zincblende BP in F-43m, cubic, C in an interstitial position / DFT (r2SCAN) / nearest-neighbour distance d_NN of C (neighbour: B), charge +1 1.44 Å / nearest-neighbour distance d_NN of C (neighbour: B), charge 0 1.44 Å / nearest-neighbour distance d_NN of C (neighbour: B), charge -1 1.53 Å
cubic BAs in F-43m, interstitial C / hybrid DFT (HSE06) / nearest-neighbour distance d_NN of C (neighbour: B), charge +1 1.42 Å / nearest-neighbour distance d_NN of C (neighbour: B), charge 0 1.52 Å
hexagonal BN, substitutional C impurity at the N site / hybrid DFT (HSE06) / nearest-neighbour distance d_NN of C (neighbour: B), charge +1 1.54 Å / off-center distance of the C dopant, charge state +1 0.01 Å / nearest-neighbour distance d_NN of C (neighbour: B), charge 0 1.51 Å / off-center distance of the C dopant, charge state 0 0.01 Å